{"formula": "F-terminated Si(100)-(2×1) (one F per dimer atom)", "case": "C atom (in C4F5; bonded to 2 C and F) of reacted hexafluorobutadiene (split into C4F5 (on Si) and F (on Si)), coverage 0.85 × 10¹⁴ cm⁻²", "xc": "HSE06 ΔSCF on r²SCAN+rVV10 geometries", "remark": "its lab check passed, but had no case like this; other products may be lower", "EB(C 1s) (adsorbate-free surface E_vac = 0, calibrated to one experimental line) [eV]": 293.31}
{"formula": "pristine (001) facet of m-HfO2", "case": "C atom (bonded to 2 H, O and C; one of 4 alike) of intact adsorbed Si(OEt)4, coverage 0.95 × 10¹⁴ cm⁻²", "xc": "PBEsol ΔSCF on r²SCAN+rVV10 geometries", "remark": "its lab check passed, but had no case like this; the surface is metastable, as it has a lower form; partly dissociated, with a bond stretched by over 18%; at best metastable, as a reacted form is lower", "EB(C 1s) (adsorbate-free surface E_vac = 0, calibrated to one experimental line) [eV]": 291.90}